Simulation summary

Cs11La13N2S17Se6 [Pm, No. 6] / DFT (r2SCAN) / density 4.53 g/cc / formation energy with respect to competing phases 41 meV per atom / cohesive energy (E_coh) 4.80 eV atom⁻¹
Al6As8MgSi [P-42_1m, No. 113], (103) surface plane / DFT (r2SCAN) / γ_surf 0.96 J m-2
Cl4MgNa2 [Imma, No. 74], (121) surface plane / r²SCAN+rVV10 / γ_surf 0.33 J m-2
MgCdS2 [I-42d] / hybrid DFT (HSE06) / calculated minimum direct band gap 3.23 eV / calculated band gap with SOC 3.21 eV
Al5Mn7Ni8 [P4/mmm, No. 123] / DFT (r2SCAN) / E_f -0.41 eV atom⁻¹
GeIn16S16Te7 [Cmm2, No. 35] / HSEsol / atomic volume 30.8 Å³ per atom
FeSiTb [P4/nmm, No. 129], (001) surface plane / DFT (r2SCAN) / γ_surf 0.81 J m-2
Si7Sn [P-43m, No. 215] / DFT (r2SCAN) / net magnetic moment μ 0.00 μ_B/atom